Computed values

compound, space group, method, result, experiment
B2S3, Cmc21, HSE12s, calculated energy band gap 3.1 eV, B2S3 (phase not stated): band gap = 3.7 eV
AlGeTe3, P-31m, rVV10, VRH shear modulus G 14.49 GPa; aggregate Young's modulus Y (VRH) 37.27 GPa; elastic constant C11 82.76 GPa; elastic constant C12 26.62 GPa; elastic constant C13 10.94 GPa, -